First-principles data

Crystal  Symmetry  System  Functional  Remark  Result
Ti4Ir7Si6  #229  substitutional vanadium impurity at the Ti site, 1 in every 8 substituted  LDA  doubtful: it includes the strain energy of another functional's geometry  substitution energy 1.57 eV
Ba3In2Bi4  #12  -  r2SCAN+SOC  doubtful: it includes the strain energy of another functional's geometry  E_f -0.81 eV per atom
Cd7S6Se  #1  Hg_Cd (site 4 of 7), 1 in every 14 substituted  r2SCAN  -  cell length a 4.185 Å; b-axis lattice constant 9.351 Å; length of lattice vector c 10.25 Å; average nearest-neighbor distance at the 4-coordinate dopant site 2.573 Å; relative change in volume per atom 0.193 %
(100)-oriented Ba5O4 surface  #87  8.7 Å thick film  r2SCAN+D3(BJ)  -  E_surf 0.48 J m-2
zinc metavanadate  #5  Mg_V, 1 in every 8 substituted  PBEsol  -  total magnetization of the cell 3 μ_B; max. atomic spin moment ms 0.955 μ_B
Ba3In2Sn3  #11  Al_Sn (9-fold site), 1 in every 12 substituted  PBEsol  -  D(E) averaged from about 0.4 eV below to about 0.4 eV above EF 0.451 states/eV per atom
(0001)-oriented TiCo3 surface  #194  6.2 Å thick film  PBEsol  -  ⟨dNN⟩ 2.474 Å; film thickness (nucleus to nucleus) 4.035 Å; separation of the closest pair of atoms 2.470 Å
Al6PAs5  #115  As_Al^{0} (site 2 of 3), 48-atom simulation cell, with respect to the elemental phases  r2SCAN  -  ΔEf 2.73 eV
calcium metatantalate  #12  V_Ta^{0}, 36-atom simulation cell, with respect to the elemental phases  r2SCAN+rVV10  -  ΔEf 14.86 eV
(11-20)-oriented NiCu3Al6 surface  #156  8.2 Å thick film  MS-PBEl  -  WF 4.62 eV
Y2Zr2N3  #2  Zr_Y^{0}, 35-atom simulation cell, with respect to the elemental phases  HSE06  doubtful: it includes the strain energy of another functional's geometry  ΔEf 0.04 eV
PdAl3  Pnma  neutral Pd vacancy, 32-atom cell  SCAN+rVV10  -  D(E) averaged from about 0.4 eV below to about 0.4 eV above EF 0.294 states/eV per atom
La2TiIr4Ge3  #21  Mn_Ir (site 1 of 3), 1 in every 12 substituted  r2SCAN  -  D(E) averaged from about 0.4 eV below to about 0.4 eV above EF 0.672 states/eV per atom; spin polarization ratio near the Fermi energy -2.37 %; total magnetization of the cell 2.941 μ_B; max. atomic spin moment ms 3.538 μ_B
AuCu5  #65  V_Cu^{0} (site 2 of 3), 36-atom simulation cell, Au-rich chemical potentials  HSE06  doubtful: it includes the strain energy of another functional's geometry  ΔEf 0.83 eV
K3OBr  #127  -  r2SCAN+D3(BJ)-ATM  -  volume per atom 27.4 Å^3/atom
ZrTi2SnSe8  #10  free-standing 2D crystal, layer number N = 1  HSE06+D3(BJ)  -  ionization energy 6.05 eV
ZrNi6Si4  P-6m2  -  PBEsol  -  isotropic shear modulus μ (Hill approximation) 86.90 GPa; VRH-averaged elastic modulus E 228.5 GPa; stiffness matrix element C11 307.2 GPa; stiffness matrix element C12 161.5 GPa; stiffness matrix element C13 146.8 GPa; stiffness matrix element C33 328.3 GPa
K2PdF3Br  #38  -  GAM  -  conduction-band effective mass 1.27 m₀
LaCoNiAs2  #67  -  r2SCAN+SOC  -  D(E) averaged from about 0.4 eV below to about 0.4 eV above EF 0.571 states/eV per atom
GaAlBSb3  #8  -  BEEF-vdW  doubtful: it includes the strain energy of another functional's geometry  E_f 0.15 eV per atom
Po3Bi2  R-3m  sheet, 3 layers  r2SCAN+D4  -  computed Eg (direct) 0.335 eV
La3IrIn3Sn2  #189  -  HSE03  -  stiffness matrix element C33 132.2 GPa; stiffness matrix element C44 61.85 GPa; Poisson's ratio from the Hill-averaged bulk and shear moduli 0.224
Fe4Pt2Pd2Ni  C2/m  (100) surface, 16.1 Å film  EAM (force field)  -  E_surf 2.17 J m-2
Rb2TeO2F4  #87  Sr_Rb, 1 in every 8 substituted  r2SCAN+D3(BJ)-ATM  -  substitution energy -1.18 eV